DFT results

CCSD(T)//ωB97X-D3(BJ) run on the gas-phase dissociative ionization e⁻ + SiMe2(SiMe3) → SiMe(SiMe3) + CH3⁺ + 2 e⁻ (remark: not checked against measurements) finished: thermochemical onset at 0 K = 12.69 eV
PBEsol on r²SCAN geometries run on SiC (F-43m), slip by 1/2[1-10] on (111), in the shuffle set, under 2% compressive biaxial strain in the plane (remark: not checked against measurements) finished: unstable SFE with both in-plane and out-of-plane relaxation = 3221 mJ/m²
r²SCAN + Landauer transport run on Zn at the (10-13)[1-210] symmetric tilt grain boundary in hcp Ru, substitutional at Ru site, 2.25 solute atoms/nm² (remark: this method missed its lab check on pure metals' clean boundaries; may not be converged) finished: ΔγGB (specific resistance change from the clean GB) = 0.14 fΩ m², area-normalized resistance = 0.459 fΩ m², mean probability of electron backscattering at the interface = 44.6 %, Landauer G/A = 0.9730 ×10¹⁵ S/m²
collision-limit rate theory on PBE0-D3(BJ)//ωB97X-D3(BJ) run on gas-phase ligand-exchange reaction NbBr5 + BH3 → NbHBr4 + BH2Br (remark: not checked against measurements; no saddle was found, and the real rate may be far lower) finished: common logarithm of an upper bound on the second-order rate coefficient in cm³ molecule⁻¹ s⁻¹ at 100 °C in the infinite-pressure limit = -9.4, common logarithm of an upper bound on the second-order rate coefficient in cm³ molecule⁻¹ s⁻¹ at 200 °C in the infinite-pressure limit = -9.3, common logarithm of an upper bound on the second-order rate coefficient in cm³ molecule⁻¹ s⁻¹ at 300 °C in the infinite-pressure limit = -9.2, common logarithm of an upper bound on the second-order rate coefficient in cm³ molecule⁻¹ s⁻¹ at 400 °C in the infinite-pressure limit = -9.2